compound & space group & system & method & remark & a$_{iso}$(²⁷Al) [MHz] & ²⁷Al dipolar hyperfine coupling b (A$_{∥}$ = a$_{iso}$ + 2b) [MHz] \\
\hline
corundum (Al$_{2}$O$_{3}$) & - & C$_\text{Al}$–O$_\text{i}$, charge +2, spin 1/2, about C1 symmetry, nucleus: Al with 6 O at 1.85 to 1.99 Å, 1.86 Å from the atom with the most spin & DD-PBE0 on HSE06 geometries & the isotropic part lacks core polarization & -20.3 & 1.53 \\
wurtzite AlN & P63mc & interstitial H next to interstitial N, charge +1, spin 1/2, about C1 symmetry, nucleus: Al with 4 N at 1.83 to 1.90 Å, 2.66 Å from the atom with the most spin & DFT-HSE06 & the isotropic part lacks core polarization & 39.8 & 5.75 \\